{"formula": "PtNi2", "sg": "Immm", "case": "(001) surface, 15.5 Å film", "xc": "PET-OMat-S (machine-learned potential)", "E_surf [J/m²]": 2.03}
{"formula": "geikielite (magnesium titanium trioxide)", "case": "(112̄0) facet, 10.2 Å film", "xc": "r²SCAN", "remark": "doubtful: it includes the strain energy of another functional's geometry", "E_surf [J/m²]": 1.53}
{"formula": "NiCu₃", "sg": "Pmmm, orthorhombic", "case": "(110) facet, 6.2 Å film", "xc": "MEAM (force field)", "E_surf [J/m²]": 1.24}
{"formula": "β1-NiZn", "sg": "P4/mmm, tetragonal", "case": "(110) facet, 5.7 Å film", "xc": "RPBE", "remark": "doubtful: it includes the strain energy of another functional's geometry", "E_surf [J/m²]": 1.29}
{"formula": "SnBi", "sg": "Cmce, orthorhombic", "case": "(001) facet, 6.5 Å film", "xc": "MACE-MPA-0 (machine-learned potential)", "E_surf [J/m²]": 0.22}
{"formula": "ordered Hf₀.₅Ti₀.₅Si₂", "sg": "Amm2, orthorhombic", "case": "(010) facet, 7.2 Å film", "xc": "PBEsol", "E_surf [J/m²]": 2.16}
{"formula": "A7 elemental antimony", "case": "(0001) facet, 18.4 Å film", "xc": "WC", "remark": "doubtful: it includes the strain energy of another functional's geometry", "E_surf [J/m²]": 0.28}
{"formula": "gold", "case": "(111) facet, 7.1 Å film", "xc": "PBE", "E_surf [J/m²]": 0.69, "experimental value": "Au (Fm-3m): mean surface energy 1.4 J/m² (solid-vapor)"}
{"formula": "WGe2", "sg": "I4/mmm", "case": "(100) surface, 6.6 Å film", "xc": "PBEsol", "E_surf [J/m²]": 2.26}
{"formula": "palladium", "case": "(001) facet, 5.8 Å film", "xc": "PBEsol", "E_surf [J/m²]": 1.94, "experimental value": "Pd (fcc, Fm-3m): mean surface energy 2.1 J/m²"}
{"formula": "InGaNSb", "sg": "P3m1, trigonal", "case": "(112̄0) facet, 3.9 Å film", "xc": "MACE-MPA-0 (machine-learned potential)", "E_surf [J/m²]": 0.25}
{"formula": "YPtZn", "sg": "I4mm, tetragonal", "case": "(110) facet, 7.5 Å film", "xc": "revPBE", "remark": "doubtful: it includes the strain energy of another functional's geometry", "E_surf [J/m²]": 0.90}
{"formula": "α-cristobalite silicon(IV) oxide", "case": "(001) facet, 10.6 Å film", "xc": "PBEsol", "E_surf [J/m²]": 2.06, "experimental value": "SiO2 (phase not stated): mean surface energy 0.307 J/m² (silica)"}
{"formula": "half-Heusler LuAuSn", "case": "(110) facet, 11.6 Å film", "xc": "PBE", "remark": "doubtful: it includes the strain energy of another functional's geometry", "E_surf [J/m²]": 1.18}
{"formula": "RuPtGeSi", "sg": "P2₁, monoclinic", "case": "(001) facet, 9.9 Å film", "xc": "PET-OMat-S (machine-learned potential)", "E_surf [J/m²]": 1.35}
{"formula": "NiCuAl", "sg": "I4mm, tetragonal", "case": "(100) facet, 5.8 Å film", "xc": "PET-OMat-S (machine-learned potential)", "E_surf [J/m²]": 1.89}